Computed values

Task: estimate the PBEsol+DMFT result for AgPt2Ru3 (Cm).
Answer: maximum dynamically screened moment of a d shell in the paramagnetic state 0.253 μB, maximum instantaneous local moment of a d shell 1.613 μB and QP mass enhancement 1.204

Task: estimate the SevenNet-0 (machine-learned potential) result for Co2Ru4NbTi (Pmm2).
Answer: incompressibility 225 GPa

Q: What does r2SCAN+D3(BJ) give for NbMo2Se4Te2 (P-6m2) (+1.6% uniaxial strain along [11-20])?
A: The lattice constant a is 3.373 Å, the ρ is 6.824 g/cm3, the mean nearest-neighbour (NN) spacing is 2.615 Å, the distance from tellurium to the closest atom in its first coordination shell is 2.775 Å, the maximum distance from Te to its first-shell neighbors is 2.790 Å and the ⟨ε⊥⟩ is -0.537 %.

Task: estimate the r2SCAN result for Cd2PtPd2O8 (C2/m).
Answer: lattice constant a 10.82 Å, b-axis lattice constant 6.109 Å, lattice constant c 5.249 Å, ρ 7.690 g/cm3, mean nearest-neighbour (NN) spacing 2.036 Å and lattice parameter β (conventional cell) 108.7 °

Q: What does LDA give for ZnMg5 (Amm2) (under biaxial strain of +3% in the (100) plane)?
A: The electronic DOS in a window of about ±0.2 eV centered on the Fermi energy is 0.353 states/eV per atom.

Q: What does HSE06 give for Ga2ZnSiO6 (P-6m2) (P = 4 GPa)?
A: The calculated band-gap energy is 0.34 eV.

Task: estimate the r2SCAN result for W7Al (P4/mmm).
Answer: volume per atom 15.8 Å³/atom

Task: estimate the HSE06 result for Ti2TaMoNi2 (P4mm) (remark: without LO-TO splitting).
Answer: maximum zone-center phonon frequency (no LO-TO splitting) 265 cm⁻¹

Task: estimate the r2SCAN+rVV10 result for CI3F (Pnma) (P = 6 GPa) (remark: doubtful).
Answer: mh* (harmonic average over directions) 0.731 m_e

Task: estimate the PBEsol result for triclinic WO3 (remark: doubtful).
Answer: mh* (harmonic average over directions) 2.050 m_e

Q: What does PBEsol give for PtCo4Mn (P2/m) ([100] axis strained by +4.5%, remaining dimensions unchanged)?
A: The mean nearest-neighbour (NN) spacing is 2.470 Å, the distance from cobalt to the closest atom in its first coordination shell is 2.417 Å and the maximum distance from Co to its first-shell neighbors is 2.674 Å.

Q: What does PBEsol give for AuCs4I2Cl (P-1)?
A: The volume per atom is 49.9 Å³/atom.

Task: estimate the PBEsol result for Os4LaAs12 (Im-3) (P = 3 GPa).
Answer: electronic DOS in a window of about ±0.4 eV centered on the Fermi energy 0.545 states/eV per atom

Q: What does r2SCAN give for NaCuIn2Se4 (Ama2)?
A: The formation energy from the elements is -0.70 eV/atom.

Task: estimate the r2SCAN result for IrPtBaSi2 (I-4m2).
Answer: electronic DOS in a window of about ±0.2 eV centered on the Fermi energy 0.365 states/eV per atom

Task: estimate the LDA result for ZrMo2O8 (C2/m).
Answer: mh* (harmonic average over directions) 2.175 m_e